DFT results

According to HSE06-D3(BJ)//r²SCAN+rVV10, the reaction O-H* + SiH(NMe2)3 → O-SiH(NMe2)2* + HNMe2 (first ligand exchange) on Si(100)-(2×1) with one Si–OH and one Si–H on every dimer (same-side OH ordering along the row) (1.18 nm² supercell) (remark: r2SCAN+rVV10 missed its lab check on barriers) has a forward barrier from the adsorbed state of 0.41 eV, a TS energy relative to isolated reactants of -0.41 eV, an E(TS) − E(adsorbed products) of 1.27 eV and an overall energy barrier including desorption (largest rise from any state to a subsequent one) of 0.44 eV.
According to r²SCAN+rVV10, the etch step (*O)Si(OH)3 + H3PO4(g) → *OH + Si(OH)3(OPO(OH)2)(g) (H3PO4 breaking the last Si-O back bond; once the site has reacted with 2 H2O) on amorphous SiO2 with 4.1 OH per nm² (at the Si that starts bonded to O at 1.61, O at 1.61, O at 1.63 and O at 1.65 Å, whose 1.63 Å bond breaks, 1.45 nm² cell) (remark: this method missed its lab check on barriers; a higher saddle may lie on the way; one patch of a glass that a learned potential made; one site of one small amorphous model; the surface is metastable, as it has a lower form) has a forward barrier from the adsorbed state of 1.88 eV, a TS energy relative to isolated reactants of 0.19 eV, an E(TS) − E(adsorbed products) of 1.01 eV and an overall energy barrier (largest increase from any state to a subsequent one, including desorption) of 2.07 eV.
At the rev-vdW-DF2//r²SCAN+rVV10 level, the reaction MoO2Cl2 → MoOCl2* + O* on bare TiC(100) (1.21 nm² cell) (remark: r2SCAN+rVV10 missed its lab check on barriers; a higher saddle may lie on the way) shows an activation energy Ea referenced to the adsorbed state of 1.70 eV and an ETS relative to the separated reactants of -1.57 eV.
At the rev-vdW-DF2//r²SCAN+rVV10 level, the reaction N-AlCl2* + NH3 → N-AlCl(NH2)* + HCl (co-reactant's ligand exchange; following N-H* + AlCl3 → N-AlCl2* + HCl; the grafted Al is bonded to one N and two NH2 of the surface) on AlN(10-10), with one NH2 on each top Al and one H on each top N (0.93 nm² cell) (remark: r2SCAN+rVV10 missed its lab check on barriers; a higher saddle may lie on the way) shows an Ea (relative to the adsorbed state) of 0.81 eV, an ETS relative to separated reactants of 0.36 eV, a reverse barrier from an intermediate of 0.69 eV and an overall energy barrier including desorption (largest rise from any state to a later one) of 1.46 eV.
At the r²SCAN+rVV10 level, the reaction N-H* + Hf(NEtMe)4 → N-Hf(NEtMe)3* + HNEtMe (Hf(NEtMe)4 = tetrakis(ethylmethylamido)hafnium) at a full inhibitor layer of butanal (bound by butanal → C4H8O*; 0.9 per nm²) on NH2/NH-terminated amorphous Si3N4 (4.3 NH2/nm², 4.3 NH/nm²) (1.16 nm² supercell) (remark: not checked against measurements; crowded by its periodic images; its edge-sharing tetrahedra may be unusually reactive; one patch of a glass that a learned potential made; the slab has a lower form) shows an activation energy Ea referenced to the adsorbed state of 0.63 eV.
At the RPBE//r²SCAN+rVV10 level, the reaction aniline → NHPh* + H* (by N-H scission) on clean (111) facet of Rh (0.99 nm² supercell) (remark: r2SCAN+rVV10 missed its lab check on barriers; its electronic state is in doubt; r2SCAN+rVV10's magnetism here may be an artefact) shows an activation energy Ea referenced to the adsorbed state of 1.04 eV and an ETS relative to the separated reactants of 0.36 eV.
According to HSE06-D3(BJ)//r²SCAN+rVV10, the reaction Mo(NMe2)4 → Mo(NMe2)3* + NMe2* (with one of the surface's OH pulled off it and onto the Mo in the product's settled form, so that the unit has no bond to the surface; Mo(NMe2)4 = tetrakis(dimethylamido)molybdenum) on a-Al2O3 with a surface OH coverage of 7.2 per nm² (1.11 nm² supercell) (remark: r2SCAN+rVV10 missed its lab check on barriers; a higher saddle may lie on the way; a lower, reacted state exists; a structure isn't fully relaxed; crowded by its periodic images; one patch of a glass that a learned potential made; other bonds change too; the slab has a lower form) has an activation energy Ea referenced to the adsorbed state of 1.34 eV.
At the rev-vdW-DF2//r²SCAN+rVV10 level, the reaction HfCp(NMe2)3 → Hf(NMe2)3* + C5H5* (HfCp(NMe2)3 = (cyclopentadienyl)tris(dimethylamido)hafnium) on bare Mo(110) (1.12 nm² cell) (remark: r2SCAN+rVV10 missed its lab check on barriers; a higher saddle may lie on the way; crowded by its periodic images; the saddle covers only part of the step) shows an activation energy Ea referenced to the adsorbed state of 0.82 eV and an ETS relative to the separated reactants of -2.07 eV.
At the RPBE//r²SCAN+rVV10 level, the reaction BH3(g) → BH2* + H* (dissociative adsorption) at the two atoms of one dimer (bare Si and bare Si) on clean Si(001)-2×1, with one C atom just under the site (2.36 nm² cell) (remark: r2SCAN+rVV10 missed its lab check on barriers) shows an Ea (relative to the adsorbed state) of 0.14 eV, an ETS relative to separated reactants of -1.66 eV and an activation energy for the back reaction of 0.10 eV.
At the r²SCAN+rVV10 level, the etch step (*Ge)(*GeH)(*Si)SiH + H(g) → (*Ge)(*GeH)SiH2 + *Si• (H• breaking the Si-Si back bond) on Si0.5Ge0.5(100)-(2×1), with one H on each dimer atom (at a site with one Si that starts bonded to H at 1.49, Si at 2.36, Ge at 2.40 and Ge at 2.45 Å, whose 2.36 Å bond breaks, 1.22 nm² cell) (remark: this method missed its lab check on barriers; no saddle was found; one random arrangement of the alloy; semilocal DFT tends to lower or remove radicals' barriers) shows a kinetic barrier from the starting point of the reaction pathway of 0.00 eV.
According to r²SCAN+rVV10, the reaction SiMe2(nOct)(NMe2) → C12H28NSi* + H* (by C-H scission; SiMe2(nOct)(NMe2) = (dimethylamino)dimethyl(octyl)silane) on clean (111) facet of Cu (1.48 nm² supercell) (remark: this method missed its lab check on barriers; crowded by its periodic images) has an activation energy Ea referenced to the adsorbed state of 1.18 eV and an ETS relative to the separated reactants of -0.64 eV.
At the r²SCAN+rVV10 level, the reaction Mo(CO)6 → Mo(CO)5* + CO* (dissociative adsorption) on unpassivated W(110) surface (1.13 nm² surface cell) (remark: this method missed its lab check on barriers; a barrierless path may exist; a lower path may exist) shows an Ea (relative to the adsorbed state) of 0.05 eV, an ETS relative to separated reactants of -5.25 eV, an activation energy for the back reaction of 0.74 eV and an overall activation energy, largest rise from any state to a later one of 0.05 eV.
At the RPBE//r²SCAN+rVV10 level, the reaction SiH2Cl2(g) → SiH2Cl* + Cl* (dissociative adsorption) at the two atoms of one dimer (bare Si and bare Si) on H-covered silicon (001) surface with 2×1 periodicity, apart from the reaction site, containing one subsurface P atom just under the reaction site (2.36 nm² surface cell) (remark: r2SCAN+rVV10 missed its lab check on barriers; a lower path may exist) shows an Ea (relative to the adsorbed state) of 0.44 eV, an ETS relative to separated reactants of 0.65 eV, a reverse barrier from an intermediate of 1.31 eV and an overall activation energy, largest rise from any state to a later one of 0.65 eV.
According to HSE06-D3(BJ)//r²SCAN+rVV10, the reaction O-AlMeCl* + H2O → O-AlCl(OH)* + CH4 (co-reactant's ligand exchange; following O-H* + AlMe2Cl → O-AlMeCl* + CH4; the grafted Al is bonded to one O and one OH of the surface) on OH-terminated amorphous InGaZnO4 (6.9 OH/nm²) (1.16 nm² surface cell) (remark: r2SCAN+rVV10 missed its lab check on barriers; a higher saddle may lie on the way; one patch of a glass that a learned potential made; other bonds change too; the barrier may be largely the molecule's release from another site) has an Ea (relative to the adsorbed state) of 1.29 eV, an ETS relative to separated reactants of 0.48 eV, a reverse activation barrier measured from the adsorbed final state of 2.11 eV and an overall energy barrier including desorption (largest rise from any state to a later one) of 1.29 eV.
According to ωB97M-V//r²SCAN+rVV10, the reaction PH3 → PH2* + H* (with the H going to the surface's O) on a-HfO2 with a surface OH coverage of 6.7 per nm² (1.19 nm² supercell) (remark: r2SCAN+rVV10 missed its lab check on barriers; one patch of a glass that a learned potential made; other bonds change too) has an activation energy Ea referenced to the adsorbed state of 1.08 eV and an ETS relative to the separated reactants of 0.47 eV.
At the r²SCAN+rVV10 level, the reaction [C6H6N]* + MoCl5 → Cl* + [C6H6N]MoCl4 at a full inhibitor layer of aniline (bound by aniline + OH* → C6H6N* + H2O; 4.2 per nm²), less one molecule per cell, on Cu native-oxide surrogate, Cu2O(100) with 5.6 bridging OH per square nanometer (1.43 nm² supercell) (remark: not checked against measurements; a structure isn't fully relaxed; from a constrained structure, not a true saddle; the adsorbed precursor is ionized, so this holds only at about one per cell) shows an activation energy Ea referenced to the adsorbed state of 1.68 eV.
According to optB88-vdW//r²SCAN+rVV10, the reaction [C5H9O2]* + Ru(EtCp)2 → EtCp* + [C5H9O2]Ru(EtCp)* (Ru(EtCp)2 = bis(ethylcyclopentadienyl)ruthenium) at a full inhibitor layer of pivalic acid (bound by tBuCOOH → C5H9O2* + ½ H2; 3.9 per nm²), less one molecule per cell, on clean TiN(100) surface (1.78 nm² supercell) (remark: not checked against measurements; a lower path may exist; a structure isn't fully relaxed; from a constrained structure, not a true saddle; its electronic state is in doubt) has an activation energy Ea referenced to the adsorbed state of 7.46 eV.